Calculated properties

The reaction Zn-O-H* + Zr(NMe2)4 → Zn-O-Zr(NMe2)3* + HNMe2 (next cycle's ligand exchange; following O-H* + ZnMe2 → O-ZnMe* + CH4 and then O-ZnMe* + H2O → O-Zn(OH)* + CH4; the grafted Zn is bonded to one O and one OH of the surface) on hydroxylated α-cristobalite SiO2(101) (single silanols, 4.9 OH/nm²) (1.63 nm² cell) was studied in r2SCAN+rVV10, where its H-N distance at the transition state (a bond that the reaction forms) equals 1.43 Å, its Zr-O distance at the transition state (a bond that the reaction forms) equals 2.14 Å, its O-H distance at the transition state (a bond that the reaction breaks) equals 1.14 Å, its Zr-N distance at the transition state (a bond that the reaction breaks) equals 2.24 Å and its lower bound on the transition state's imaginary frequency equals 830 cm-1.